Simulation summary

| crystal | system | method | remark | thermodynamic threshold energy at 0 K [eV] |
|---|---|---|---|---|
| gas-phase dissociative electron attachment e⁻ + TaCl3(NMe2) → TaCl2(NMe2) + Cl⁻ | - | PBE0-D3(BJ)//ωB97X-D3(BJ) | not checked against measurements; a ground state's spin is unsure | 1.15 |
| dissociative attachment of an electron to an isolated AlCl3(thf) molecule to give atomic chlorine and an AlCl2(thf)⁻ anion made up of loosely bound fragments | thf: tetrahydrofuran | r2SCAN-D4//ωB97X-D3(BJ) | not checked against measurements | 4.05 |